Computed values

rhombohedral perovskite LaAlO3, Ti(Al), lowest-energy configuration for each charge state by DFT-HSE06 (remark: rough, as the host's stress is far from linear; not checked against measurements) → relaxation volume in charge state 0 8.8 Å3
CaF2 (Fm-3m), Al on Ca's site next to a vacancy of Ca, in the lowest form on its migration path by DFT-r2SCAN (remark: a rival form or path lies close; not checked against measurements) → relaxation volume at charge -1, Fermi level at the top of the valence band 8.5 Å3, charge-state -1 relaxation volume, Fermi level pinned to the conduction band edge -2.3 Å3
alpha-quartz GeO2 (P3121, #152), N(O)–Hf(Ge) pair, lowest-energy configuration for each charge state by DFT-HSE06 (remark: the pair may not be bound; not checked against measurements) → relaxation volume at charge -1, Fermi level at the top of the valence band 22.1 Å3, charge-state -1 relaxation volume, Fermi level pinned to the conduction band edge 13.1 Å3, change in formation energy per unit tensile biaxial strain in the (001) plane for charge state -1 with the Fermi level at the valence band maximum -82 meV/%, strain sensitivity of the defect formation energy under [100] uniaxial tensile stress, signed minimum over orientations (q = -1, Fermi level at VBM) -60 meV/%, maximum strain derivative of the defect formation energy over orientations, uniaxial tension along [100], charge state -1, Fermi level at the VBM 9 meV/%
monoclinic HfO2 (P21/c), Al on Hf's site next to interstitial Cu, in its lowest form at each charge by DFT-HSE06 (remark: not checked against measurements) → relaxation volume at charge +1, Fermi level at the top of the valence band 0.4 Å3, charge-state +1 relaxation volume, Fermi level pinned to the conduction band edge 0.5 Å3
ZB InP, Sb(In), lowest-energy configuration for each charge state by DD-r2SCAN → relaxation volume at charge +2, Fermi level at the top of the valence band 5.9 Å3, charge-state +2 relaxation volume, Fermi level pinned to the conduction band edge 34.0 Å3, change in formation energy per unit tensile biaxial strain in the (001) plane for charge state +2 with the Fermi level at the valence band maximum -24 meV/%, dE_f/dε (uniaxial stress ∥ [110], tensile ε > 0, q = +2, E_F = E_VBM) -12 meV/%
zinc-blende ZnS, Vac(S)–Al(Zn) pair, lowest-energy configuration for each charge state by DFT-HSE06 (remark: not checked against measurements) → relaxation volume at charge -1, Fermi level at the top of the valence band -17.8 Å3, charge-state -1 relaxation volume, Fermi level pinned to the conduction band edge -27.9 Å3, minimum dE_f/dε over defect orientations for biaxial tensile strain in the (001) plane, q = -1, E_F at the VBM 17 meV/%, biaxial strain coefficient of the defect formation energy ((001) plane, tensile positive), highest value over all orientations, charge state -1, Fermi energy at the valence-band edge 171 meV/%, strain sensitivity of the defect formation energy under [110] uniaxial tensile stress, signed minimum over orientations (q = -1, Fermi level at VBM) -16 meV/%, maximum strain derivative of the defect formation energy over orientations, uniaxial tension along [110], charge state -1, Fermi level at the VBM 91 meV/%
c-Si, Si(i)–Bi(Si) pair, lowest-energy configuration for each charge state by DD-r2SCAN → relaxation volume at charge -1, Fermi level at the top of the valence band 25.1 Å3, charge-state -1 relaxation volume, Fermi level pinned to the conduction band edge 27.8 Å3, minimum dE_f/dε over defect orientations for biaxial tensile strain in the (001) plane, q = -1, E_F at the VBM -336 meV/%, biaxial strain coefficient of the defect formation energy ((001) plane, tensile positive), highest value over all orientations, charge state -1, Fermi energy at the valence-band edge 83 meV/%, strain sensitivity of the defect formation energy under [110] uniaxial tensile stress, signed minimum over orientations (q = -1, Fermi level at VBM) -193 meV/%, maximum strain derivative of the defect formation energy over orientations, uniaxial tension along [110], charge state -1, Fermi level at the VBM 41 meV/%
HfZrO4 (Pc), Si on Hf's site next to W on Hf's site, an ordered alloy, in its lowest form at each charge by DFT-HSE06 (remark: energies and stresses disagree on it; not checked against measurements) → relaxation volume at charge +2, Fermi level at the top of the valence band -4.4 Å3, charge-state +2 relaxation volume, Fermi level pinned to the conduction band edge -0.9 Å3
zinc-blende GaAs, Te(As)–C(As) pair, lowest-energy configuration for each charge state by DD-r2SCAN → relaxation volume in charge state 0 -14.6 Å3, (dE_f/dε_∥)_min over orientations, (001) biaxial strain, tension positive, q = 0 70 meV/%, (dE_f/dε_∥)_max over orientations, (001) biaxial strain, tension positive, q = 0 82 meV/%, strain derivative of the defect formation energy for uniaxial stress along [110] (tensile strain positive), charge state 0, minimum over defect orientations 27 meV/%, strain derivative of the defect formation energy for uniaxial stress along [110] (tensile strain positive), charge state 0, maximum over defect orientations 42 meV/%
sapphire (Al2O3), Hf(Al)–Ca(Al) pair, lowest-energy configuration for each charge state by DFT-r2SCAN (remark: not checked against measurements) → relaxation volume at charge -1, Fermi level at the top of the valence band 24.3 Å3, charge-state -1 relaxation volume, Fermi level pinned to the conduction band edge 16.3 Å3
wurtzite AlN, Y(Al)–Mg(Al) pair, lowest-energy configuration for each charge state by DFT-HSE06 (remark: not checked against measurements) → relaxation volume in charge state 0 16.3 Å3, biaxial strain coefficient of the formation energy, (001) plane, tensile strain positive, charge state q = 0 -435 meV/%, strain derivative of the defect formation energy for uniaxial stress along [100] (tensile strain positive), charge state 0, minimum over defect orientations -158 meV/%, strain derivative of the defect formation energy for uniaxial stress along [100] (tensile strain positive), charge state 0, maximum over defect orientations -147 meV/%
3C-GaP, Vac(P)–Zn(Ga) pair, lowest-energy configuration for each charge state by DFT-r2SCAN (remark: not checked against measurements) → relaxation volume at charge -1, Fermi level at the top of the valence band -13.0 Å3, charge-state -1 relaxation volume, Fermi level pinned to the conduction band edge -9.9 Å3, minimum dE_f/dε over defect orientations for biaxial tensile strain in the (001) plane, q = -1, E_F at the VBM 48 meV/%, biaxial strain coefficient of the defect formation energy ((001) plane, tensile positive), highest value over all orientations, charge state -1, Fermi energy at the valence-band edge 150 meV/%, strain sensitivity of the defect formation energy under [110] uniaxial tensile stress, signed minimum over orientations (q = -1, Fermi level at VBM) 12 meV/%, maximum strain derivative of the defect formation energy over orientations, uniaxial tension along [110], charge state -1, Fermi level at the VBM 128 meV/%
4H-SiC (P63mc, #186), F(i)–Mg(Si) pair, lowest-energy configuration for each charge state by DD-r2SCAN (remark: not checked against measurements) → relaxation volume at charge -1, Fermi level at the top of the valence band 16.0 Å3, charge-state -1 relaxation volume, Fermi level pinned to the conduction band edge 15.5 Å3, change in formation energy per unit tensile biaxial strain in the (001) plane for charge state -1 with the Fermi level at the valence band maximum -303 meV/%, strain sensitivity of the defect formation energy under [100] uniaxial tensile stress, signed minimum over orientations (q = -1, Fermi level at VBM) -122 meV/%, maximum strain derivative of the defect formation energy over orientations, uniaxial tension along [100], charge state -1, Fermi level at the VBM -120 meV/%
ZrSiO4 (I41/amd), Al on Si's site next to interstitial H, in its lowest form at each charge by DFT-HSE06 (remark: the pair may not be bound; not checked against measurements) → relaxation volume at charge -2, Fermi level at the top of the valence band 9.0 Å3, charge-state -2 relaxation volume, Fermi level pinned to the conduction band edge 0.2 Å3, change in formation energy per unit tensile biaxial strain in the (001) plane for charge state -2 with the Fermi level at the valence band maximum -28 meV/%, strain sensitivity of the defect formation energy under [100] uniaxial tensile stress, signed minimum over orientations (q = -2, Fermi level at VBM) -25 meV/%, maximum strain derivative of the defect formation energy over orientations, uniaxial tension along [100], charge state -2, Fermi level at the VBM -2 meV/%
wurtzite BeO (P63mc), vacancy of Be next to a vacancy of Be, in its lowest form at each charge by DD-r2SCAN (remark: the spin is unsure; not checked against measurements) → relaxation volume at charge -1, Fermi level at the top of the valence band 5.4 Å3, charge-state -1 relaxation volume, Fermi level pinned to the conduction band edge -2.7 Å3, change in formation energy per unit tensile biaxial strain in the (001) plane for charge state -1 with the Fermi level at the valence band maximum -198 meV/%, strain sensitivity of the defect formation energy under [100] uniaxial tensile stress, signed minimum over orientations (q = -1, Fermi level at VBM) -81 meV/%, maximum strain derivative of the defect formation energy over orientations, uniaxial tension along [100], charge state -1, Fermi level at the VBM -70 meV/%
Ti5Si3 (P63/mcm, #193), Cl trapped at a vacancy of Ti, most stable of the nonequivalent Ti vacancy sites, Cl neighboring 5 Ti by DFT-r2SCAN (remark: rough, from a coarse k-mesh) → relaxation volume 7.9 Å3